{"compound": "RbCrC2O6", "space_group": "R-3, No. 148", "method": "r2SCAN+U", "minimum C–O interatomic distance [angstrom]": 1.28, "minimum Cr–O interatomic distance [angstrom]": 1.99, "minimum Rb–O interatomic distance [angstrom]": 2.85}
{"compound": "GaCa2Br", "space_group": "P21/m, No. 11", "method": "r2SCAN+rVV10", "minimum Ga–Ga interatomic distance [angstrom]": 2.67, "minimum Ca–Ga interatomic distance [angstrom]": 2.99, "minimum Ca–Br interatomic distance [angstrom]": 3.12}
{"compound": "Cs2Cd2Po2S", "space_group": "C2/m", "method": "r2SCAN+rVV10", "minimum Cd–S interatomic distance [angstrom]": 2.49, "minimum Cd–Po interatomic distance [angstrom]": 2.95, "minimum Cs–S interatomic distance [angstrom]": 3.41}
{"compound": "SrAg2GeSe2S2", "space_group": "C2", "method": "r²SCAN", "minimum Ge–S interatomic distance [angstrom]": 2.22, "minimum Ge–Se interatomic distance [angstrom]": 2.36, "minimum Ag–S interatomic distance [angstrom]": 2.49, "minimum Sr–Se interatomic distance [angstrom]": 3.22}
{"compound": "Li4Mn3V(PO4)4", "space_group": "Pm", "method": "r2SCAN+U", "minimum P–O interatomic distance [angstrom]": 1.52, "minimum Li–O interatomic distance [angstrom]": 2.09, "minimum Mn–O interatomic distance [angstrom]": 2.13, "minimum V–O interatomic distance [angstrom]": 2.14}
{"compound": "Cs3RbZn2F9", "space_group": "P-3m1", "method": "r²SCAN", "minimum Zn–F interatomic distance [angstrom]": 1.94, "minimum Rb–F interatomic distance [angstrom]": 2.63, "minimum Cs–F interatomic distance [angstrom]": 3.02}
{"compound": "CoCuRbSe3", "space_group": "P21/m, No. 11", "method": "r²SCAN", "minimum Cu–Se interatomic distance [angstrom]": 2.36, "minimum Co–Se interatomic distance [angstrom]": 2.37, "minimum Rb–Se interatomic distance [angstrom]": 3.45}
{"compound": "Ru4Ti3Ba2O18", "space_group": "P21/c, No. 14", "method": "r²SCAN", "minimum Ti–O interatomic distance [angstrom]": 1.84, "minimum Ru–O interatomic distance [angstrom]": 1.86, "minimum Ba–O interatomic distance [angstrom]": 2.79}
{"compound": "PtRh5Hf4", "space_group": "C2/m, No. 12", "method": "r²SCAN", "minimum Hf–Rh interatomic distance [angstrom]": 2.67, "minimum Hf–Pt interatomic distance [angstrom]": 2.77}
{"compound": "C4H16Mn2N2O14P2", "space_group": "P21/c, No. 14", "method": "r2SCAN+U+rVV10", "minimum H–O interatomic distance [angstrom]": 0.98, "minimum N–H interatomic distance [angstrom]": 1.03, "minimum H–C interatomic distance [angstrom]": 1.09, "minimum C–O interatomic distance [angstrom]": 1.25, "minimum P–O interatomic distance [angstrom]": 1.52, "minimum Mn–O interatomic distance [angstrom]": 2.10}
{"compound": "Cu2ZrHfSi4", "space_group": "P4mm, No. 99", "method": "r²SCAN", "minimum Cu–Si interatomic distance [angstrom]": 2.38, "minimum Si–Si interatomic distance [angstrom]": 2.60, "minimum Hf–Si interatomic distance [angstrom]": 2.73, "minimum Zr–Si interatomic distance [angstrom]": 2.75}
{"compound": "Tl2IF", "space_group": "Pnma, No. 62", "method": "r2SCAN+rVV10", "minimum Tl–F interatomic distance [angstrom]": 2.48, "minimum Tl–I interatomic distance [angstrom]": 3.48}